CdHg3S2TeSe [Imm2, #44], Imm2-ordered, unlike-pair fraction 50%
functional: HSE06
remark: doubtful: it includes the strain energy of another functional's geometry
relative energy E_rel (reference: Amm2 ordering): -7.493 meV/atom

ZnHgSi2P4 [I-4, #82]
functional: LDA
remark: doubtful
effective mass of electrons: 0.33 m_e

Sc2Ti2CdSb [I4mm]
functional: LDA
magnetization M: 0.00 μ_B/atom

Ba8InN4 [R-3m, #166]
functional: r2SCAN
remark: doubtful
enthalpy of formation: -0.55 eV atom⁻¹